First-principles data

| Crystal | System | Functional | Remark | ∫(ρ↑ − ρ↓) dV over the atom's Voronoi cell [electrons] |
|---|---|---|---|---|
| m-hafnium dioxide | complex of oxygen-site sulfur and hafnium-site titanium (S_O–Ti_Hf), charge +1, spin 1/2, on the O site with 3 Hf at a mean 2.08 Å, about C1 symmetry, nucleus: Ti with 6 O at 1.87 to 2.45 Å and 1 S at 2.32 Å, part of the defect, 2.32 Å from the atom with the most spin | PBEsol on HSE06 geometries | this charge is never the stable one | 0.013 |